Simulation summary

harmonic transition-state theory on optB88-vdW//rev-vdW-DF2 gives Co(tmeda)Cl$_{2}$* + Si* -> Co(tmeda)Cl* + SiCl* on the (0001) surface of cobalt (tmeda: tetramethylethylenediamine) (remark: the same calculation in rev-vdW-DF2 missed its lab check on barriers; a pose with a barely broken bond is lower; close to its periodic image, so may depend on the cell's size; only an estimate, as no saddle converged; further bonds break past the saddle) a log10 of the backward rate constant in s⁻¹ (300 °C, per site at unit coverages) of 9.1.

HSE06 on r2SCAN geometries gives a Zn atom (bonded to 4 O; 2.66 Å from the defect) at an O vacancy holding two H (charge +2; as one H on metal and a hydroxyl; the missing O was bonded to 3 In and 1 Zn; nearest metals In at 2.2 Å, In at 2.4 Å, Zn at 2.5 Å, In at 3.1 Å and In at 3.2 Å) in amorphous In-Ga-Zn oxide (In:Ga:Zn = 1:3:6) (remark: such values missed their lab check; a learned potential made the glass) a quadrupole coupling C_Q of ⁶⁷Zn of -13.9 MHz.

LAK ΔSCF on r2SCAN geometries gives a Hf atom (bonded to 6 O at 2.03 to 2.37 Å and 1 H at 2.17 Å; bonded to the added H; 3.0 Å into the amorphous HfO2 from the electrode's outer plane) at H on O's site (1.3 Å outside the electrode's outer plane) in a stack of amorphous HfO2 between W(110) electrodes with 6.2 more O per nm² (remark: atoms' shifts narrowly missed their lab check; one small model of the interface; the stack has a lower, rebuilt form; without the defect, a final state screened by an electron from the metal, up to 1 eV under the poorly screened one; a final state screened by an electron from the metal, up to 1 eV under the poorly screened one; the frozen core made Hf's shifts 21% too large in test molecules) a core-level Hf 4f binding-energy shift (relative to the same atom without the defect) of -0.22 eV.

ωB97M-V/SMD//B3LYP-D4 with no outer waters gives [Ti(C$_{6}$H$_{6}$O$_{7}$)(OH)(H$_{2}$O)$_{2}$]+ in water (distorted octahedral, singlet, ligand bound by 1 alcohol O and 2 carboxyl O, protonated at carboxyl O ×2; ligand, in any protonation state: citrate) a HOMO energy of -10.434 eV, a LUMO energy (may be a diffuse state) of -0.360 eV, a continuum solvation energy of -407.3 kJ/mol and a dipole moment (about the center of mass) of 21.07 D.